Calculated properties

SnGe (I-4m2) by PET-OMat-S (machine-learned potential) (remark: without LO-TO splitting) → maximum zone-center phonon frequency (no LO-TO splitting) 135 cm-1
LiCoF4 (P21/c), spins alternating (001) planes by GGA-PBE → magnetic moment per atom 0.00 Bohr magnetons per atom